DFT results

At the HSE06 level, Cr on B's site in cubic BAs (F-43m) (in its lowest form at each charge) (remark: a charge isn't stable at this strain; not checked against measurements) shows a formation energy shift for q = +1 at E_F = E_V under +2% in-plane biaxial strain on (001), energetically preferred orientation of -262 meV.
At the HSE06 level, a complex of substitutional Se and substitutional S in c-silicon (in its lowest form at each charge) (remark: a charge isn't stable at this strain) shows a strain-induced change in formation energy of the defect in charge state 0, most favourable orientation, (001) biaxial strain of +2% of -194 meV.